Computed values

crystal & space group & case & functional & remark & top zone-centre optical mode [1/cm] \\
\hline
YCuMnGe2 & I-4m2 & -0.75% uniaxial strain along [110] & MACE-MPA-0 (machine-learned potential) & without LO-TO splitting & 224 \\